Computed values

[DFT (PBE)] bismuth selenide (Bi₂Se₃), 2D slab, +3% biaxial strain in its plane: strain energy E_s = 12.35 meV/atom, mean in-plane 2D stress (positive = tensile) = 2.192 N/m
[PET-OMat-S (machine-learned potential)] FeAl (space group Pm-3m), +1.6% biaxial strain in the (001) plane, other dimensions held: strain energy E_s = 6.505 meV/atom, mean in-plane stress σ_∥ (positive = tensile) = 5.297 GPa
[SevenNet-0 (machine-learned potential)] tetragonal PrAlSn (space group I4₁md, no. 109), +3% biaxial strain in the (001) plane, other dimensions held: strain energy E_s = 15.78 meV/atom, mean in-plane stress σ_∥ (positive = tensile) = 3.018 GPa
[PET-OMAD-S+D3(BJ) (machine-learned potential)] monoclinic ordered MoS₁.₂₅Se₀.₇₅ (space group Pm, no. 6), -2.4% biaxial strain in the (001) plane: strain energy E_s = 17.47 meV/atom, mean in-plane stress σ_∥ (positive = tensile) = -7.008 GPa
[PET-OMat-S (machine-learned potential)] Ti2CN (space group R-3m), +6.75% shear strain between [0001] and [11-20]: strain energy E_s = 25.90 meV/atom, shearing stress = 12.48 GPa
[PET-OMAD-S (machine-learned potential)] tetragonal ditantalum silicide (Ta₂Si) (space group I4/mcm, no. 140), +1.5% biaxial strain in the (001) plane, other dimensions held: strain energy E_s = 9.478 meV/atom, mean in-plane stress σ_∥ (positive = tensile) = 6.172 GPa
[DFT (PBEsol)] tetragonal RuCoSi₂ (space group P4/mmm, no. 123), +3% biaxial strain in the (001) plane (remark: doubtful): strain energy E_s = 30.05 meV/atom
[SevenNet-l3i5 (machine-learned potential)] orthorhombic CrFeNi₂ (space group Pmmm, no. 47), -0.8% biaxial strain in the (001) plane: strain energy E_s = 1.534 meV/atom, mean in-plane stress σ_∥ (positive = tensile) = -2.777 GPa
[DFT (PBE)] kesterite-type CZTSe, -2.25% uniaxial strain along [001], other dimensions held: strain energy E_s = 3.162 meV/atom, σ (uniaxial, tension positive) = -1.771 GPa
[rigid-ion Morse (force field)] MgZn2O3 (space group P3m1), -2.4% biaxial strain in the (0001) plane: strain energy E_s = 7.905 meV/atom, mean in-plane stress σ_∥ (positive = tensile) = -4.669 GPa
[GFN1-xTB (tight binding)] trigonal GaAl₂PAs₂ (space group P3m1, no. 156), +1% uniaxial strain along [0001]: strain energy E_s = 0.716 meV/atom, σ (uniaxial, tension positive) = 1.001 GPa
[MACE-MPA-0+D3(BJ) (machine-learned potential)] Ga3AlO6 (space group Cm), -0.5% biaxial strain in the (010) plane: strain energy E_s = 0.584 meV/atom, mean in-plane stress σ_∥ (positive = tensile) = -1.827 GPa